Simulation summary

Within PBEsol+DMFT, Fe4CoSb4 (space group I4/m) is found to have a maximum long-time d-shell magnetic moment in the paramagnetic phase of 1.592 Bohr magnetons, a maximum short-time (τ = 0) d-shell moment of 2.255 Bohr magnetons and a quasiparticle mass enhancement factor m*/mb of 3.158.
Pb2CuO2ClBr (space group I4mm, #107) was studied in PBEsol+DMFT, where its maximum long-time d-shell magnetic moment in the paramagnetic phase equals 0.827 Bohr magnetons and its maximum short-time (τ = 0) d-shell moment equals 0.930 Bohr magnetons.